DFT results

compound	space group	theory	remark	energy of mixing from Ba2ZrPdO6 and Sr2ZrPdO6 in the Fm-3m structure [meV/atom]
BaSrZrPdO6	F-43m, no. 216	LC-ωPBE	doubtful: the cell and its end members may not have kept one structure	4.678